formula & functional & remark & result \\
\hline
ScPt(110) [Pm-3m] on TiC(100) [Fm-3m] & r2SCAN+rVV10 & - & work of separation per unit area 2.36 J/m2; smallest cross-interface atomic separation 2.10 Å; contact potential -0.96 eV \\
film of Au(001) on fluorite-structured PbF$_{2}$(111) & r2SCAN+rVV10 & this method failed a lab check: a work of adhesion's change between two substrates & interface separation energy 0.60 J/m2; metal–substrate work of adhesion W$_{a}$ (not exceeding 2σ_metal) 0.60 J/m2; equilibrium wetting angle θ$_{eq}$ 125 degrees \\
Mo(110) on N-ended TaN(11−21) (ε-TaN structure) & r2SCAN+rVV10 & - & interface separation energy 3.82 J/m2; metal–substrate work of adhesion W$_{a}$ (not exceeding 2σ_metal) 3.82 J/m2; equilibrium wetting angle θ$_{eq}$ 82 degrees; equilibrium interfacial distance d$_{0}$ 1.07 Å \\
film of Pd(001) on wurtzite-structured BeO(10−10) & r2SCAN+rVV10 & this method failed a lab check: a work of adhesion's change between two substrates & interface separation energy 0.95 J/m2; metal–substrate work of adhesion W$_{a}$ (not exceeding 2σ_metal) 0.95 J/m2; equilibrium wetting angle θ$_{eq}$ 123 degrees \\
4H SiC(11-20) on Lu$_{2}$O$_{3}$(100) [Ia-3] & r2SCAN+rVV10 & - & work of separation per unit area 1.86 J/m2; smallest cross-interface atomic separation 1.63 Å; interfacial dipole 0.45 eV \\
ZrMo$_{2}$(100) [Fd-3m] on KNiF$_{3}$(100) [Pm-3m] & r2SCAN+rVV10 & this method failed a lab check: work of separation & work of separation per unit area 2.22 J/m2 \\
Pnnm InS(100) on Pm-3m TlBr(110) & r2SCAN+rVV10 & - & work of separation per unit area 0.15 J/m2; smallest cross-interface atomic separation 3.37 Å; interfacial dipole -0.26 eV \\
XeF$_{2}$(101) [I4/mmm] on CuCrO$_{2}$(1-102) [R-3m] & r2SCAN+rVV10 & - & work of separation per unit area 1.63 J/m2; smallest cross-interface atomic separation 1.77 Å; interfacial dipole 1.96 eV \\